Calculated properties

According to r2SCAN with HSE06 band edges, a Cl_{i} center in cubic dysprosium oxide (best-case growth conditions for incorporation, μ_Cl = -1.25 eV with the elemental standard state as zero) (remark: a lower state may be missing; the guest may have taken a host atom's site; the guest's 4f shell is frozen; not checked against measurements) has a formation energy with Fermi level in mid gap of 2.62 eV.